Calculated properties

Formula & Space group & System & Theory & Remark & Magnetic moment [μB/atom] \\
\hline
Co$_4$Al$_3$Ge & Pmmm & - & HSE06 & - & 0.34 \\
Ni$_4$SnSiO$_8$ & F$\bar{4}$3m & under 4 GPa pressure & r2SCAN & - & 0.57 \\
NaFeI$_4$ & I$\bar{4}$ & - & LDA & - & 0.00 \\
Ru$_4$NiAu & P4/mmm & - & WC & doubtful & 0.05 \\